{"compound": "adsorbate-free Ir (111) facet", "system": "surface Ir atom (bonded to 9 Ir, and to N of the adsorbate; 0.1 Å above the adsorbate-free surface's top heavy atom) beside intact adsorbed pyridine, areal coverage of 0.98 per square nanometer", "method": "RPBE ΔSCF on r²SCAN+rVV10 geometries", "remark": "its lab check passed, but had no case like this", "core-level Ir 4f7/2 binding energy (from the Fermi level, calibrated to one measured line) [eV]": 60.51, "core-level Ir 4f7/2 binding-energy shift (relative to the substrate's own line) [eV]": -0.30}